[RPBE//rev-vdW-DF2] the reaction CH2C(CH2)CHO* → CH2C(CH2)CO* + H* on Ru(0001): forward activation barrier from the adsorbed reactant = 0.31 eV
[rev-vdW-DF2] surface reaction cyclo[C(CH2CH3)CH2CH2CH2CH2]* → cyclo[C(CH2CH3)CH2CH2CH2CH]* + H* on a δ-Ni2Si(100) surface terminated by Ni (axes chosen so that b < a < c) (remark: this method missed its lab check): forward activation barrier from the adsorbed reactant = 0.02 eV
[RPBE//rev-vdW-DF2] *SiH3Br → *SiH3 + *Br over W(110) (remark: it probably has a faster way to split; the saddle is mainly another motion than the bond's breaking; further bonds break past the saddle): forward activation barrier from the adsorbed reactant = 0.23 eV, apparent activation barrier, referenced to the gas-phase reactant = -1.86 eV
[RPBE//rev-vdW-DF2] SiH2Br(ads) → SiHBr(ads) + H(ads) on Si-terminated tetragonal WSi2(112) (remark: the surface itself rearranges): forward activation barrier from the adsorbed reactant = 0.59 eV